LiBaAlV2Si3O12 [P21], temperature: 300
functional: Boltzmann equation in r2SCAN+U
mean relative phonon linewidth at 300 K (r2SCAN+U): 2.9 %
coherence fraction κC/κL at 300 K (r2SCAN+U, BTE): 32.82 %

trigonal KCoMn2O6 (potassium cobalt manganese oxide) [P-31m], temperature: 300
functional: Boltzmann equation in r2SCAN+U
mean relative phonon linewidth at 300 K (r2SCAN+U): 0.7 %
coherence fraction κC/κL at 300 K (r2SCAN+U, BTE): 1.00 %

orthorhombic BaCu3O4 (barium copper oxide) [Cmmm], temperature: 300
functional: Boltzmann equation in r2SCAN+U
mean relative phonon linewidth at 300 K (r2SCAN+U): 2.6 %
coherence fraction κC/κL at 300 K (r2SCAN+U, BTE): 6.46 %

hexagonal LiCuO2 (lithium copper oxide) [P63/m], temperature: 300
functional: Boltzmann equation in r2SCAN+U
mean relative phonon linewidth at 300 K (r2SCAN+U): 1.9 %
coherence fraction κC/κL at 300 K (r2SCAN+U, BTE): 1.74 %

cubic Hg2Ni3TeO8 [P4332], temperature: 300
functional: Boltzmann equation in r2SCAN+U
mean relative phonon linewidth at 300 K (r2SCAN+U): 3.7 %
proportion of κ_lat carried by intermode tunnelling at 300 K calculated with r2SCAN+U: 47 %

monoclinic NaNi2O4 (sodium nickel oxide) [P21/m], temperature: 300
functional: Boltzmann equation in r2SCAN+U
mean relative phonon linewidth at 300 K (r2SCAN+U): 1.2 %
coherence fraction κC/κL at 300 K (r2SCAN+U, BTE): 3.17 %

Gd7ScMo6O30 [R-3], temperature: 300
functional: Boltzmann equation in r2SCAN+U
mean relative phonon linewidth at 300 K (r2SCAN+U): 3.8 %
coherence fraction κC/κL at 300 K (r2SCAN+U, BTE): 42.65 %

Cu3TiTa3O11 [P6322]
functional: Boltzmann equation in r2SCAN+U
mean relative phonon linewidth at 300 K (r2SCAN+U): 12.2 %